Computed values

r²SCAN predicts that a thin film exposing the (110) face of Ta5Nb4Pt (about 9 Å thick ({110} on the underlying cubic axes), with V for the outermost Nb) has a density of states within about 0.2 eV of the Fermi energy of 1.152 states/eV per atom. LDA gives Te_Se (next to 3 Hf) in Hf2ZrS4Se2 in P3m1, no. 156 (1 in 8) a computed ε(lowest unoccupied) − ε(highest occupied) of 0.157 eV. GGA-PBEsol gives Cd substituting for Cu (site 2 of 4) in Ni2Cu4Al in R3m (25% Cd) a unit-cell parameter a of 2.666 Å, a c lattice constant of 43.38 Å, an average distance from the dopant site to its 12 nearest neighbors of 2.742 Å and a change in average atomic volume of 11.01 %. PET-MAD-S 1.6 (machine-learned potential) predicts that ordered In0.5Ga0.5Sb in Pmc21, no. 26 has a wavenumber of the lowest-lying optical phonon at the Brillouin zone centre (negative if imaginary) of 37.72 cm-1. HSE gives Ag9Cu(101) in P4/mmm, no. 123 (8.5 Å film) (remark: doubtful: it includes the strain energy of another functional's geometry) a γ_surf of 1.0 J m⁻². rev-vdW-DF2 predicts that a sheet of Sn4PtS5Se5 in Cm (1 layer) has a formation energy of -0.4 eV per atom. HSE predicts that Ti4N2PSb in P-6m2, no. 187 has a density of states within about 0.4 eV of the Fermi energy of 0.404 states/eV per atom. HSE predicts that a thin film exposing the (0001) face of Mg2Sc3Pd4 (about 9 Å thick (on the ordered crystal's own axes)) has a work function of 2.9 eV. HISS predicts that ZnInPS(11-20) in R3m, no. 160 (8.0 Å film) has an IP of 6.4 eV. r²SCAN predicts that LuH2O2Cl(010) in P21/m, no. 11 (3.5 Å film) has an EA of 1.6 eV. HSE predicts that Pb_Nb in D022 NbAl3 (1 in 9) has a substitution energy of 5.7 eV. r²SCAN predicts that Hf3Ir3GaGe2(10-10) in P-62m, no. 189 (16.9 Å film) has a work function of 4.1 eV.